Computed values

## Al3 Ga1 In2 Sb6 (space group No. 156), neutral In vacancy defect (site 1 of 2), 36-atom cell, chemical potentials of the pure elements
GGA-PBEsol results
remark: doubtful
formation energy E_f: 1.73 eV